First-principles data

formula & symmetry & functional & remark & magnetic moment [μB/atom] \\
\hline
SrCu2O2 & I41/amd & r2SCAN+rVV10 & - & 0.00 \\
Cr2GaNaO4 & P3m1, trigonal & r2SCAN+U & the magnetic order is undecided & 0.00 \\
La2NbO4 & R-3m & r2SCAN meta-GGA & the magnetic order is undecided & 0.05 \\
GaPdF7 & Immm, orthorhombic & r2SCAN+rVV10 & - & 0.00 \\
NaFe2Al2H12 & P-4m2 & r2SCAN meta-GGA & - & 0.18 \\
TiHfSe3 & C2/m, monoclinic & r2SCAN+rVV10 & - & 0.00 \\
Mn2KH6 & Fm-3m, cubic & r2SCAN meta-GGA & - & 1.00 \\
In2MgSrO5 & Cmcm, orthorhombic & r2SCAN meta-GGA & - & 0.00 \\
Zr3Ge & P42/n & r2SCAN meta-GGA & - & 0.00 \\
MoRuAu2O6 & P3, trigonal & r2SCAN meta-GGA & the magnetic order is undecided & 0.08 \\
Rh3YB2 & P6/mmm, hexagonal & r2SCAN meta-GGA & - & 0.00 \\
Y2FeRu & I4/mmm & r2SCAN meta-GGA & - & 0.00 \\
YScF6 & Pmn21 & r2SCAN meta-GGA & - & 0.00 \\
Mg3O2Se & Cmc21, orthorhombic & r2SCAN+rVV10 & - & 0.00 \\
ScCsO2 & I-42d, tetragonal & r2SCAN meta-GGA & - & 0.00 \\
SrCO3 & P63/m, hexagonal & r2SCAN meta-GGA & - & 0.00 \\
HgSiS2F6 & P-1, triclinic & HSEsol & - & 0.00 \\
MnKAs & P4/nmm, tetragonal & r2SCAN+rVV10 & - & 0.00 \\
murdochite-type Cu6PbO8 & - & r2SCAN+U & - & 0.00 \\
Y4As2Se3 & C2/m & r2SCAN+rVV10 & - & 0.00 \\
ZrGaScZnN4 & Pc, monoclinic & r2SCAN meta-GGA & - & 0.00 \\
BeCd2HgTe4 & P3, trigonal & r2SCAN+rVV10 & - & 0.00 \\
RuWHf & I4/mmm, tetragonal & r2SCAN meta-GGA & - & 0.00 \\
V3SrNSe4 & C2/m, monoclinic & r2SCAN+rVV10 & the magnetic order is undecided & 0.44 \\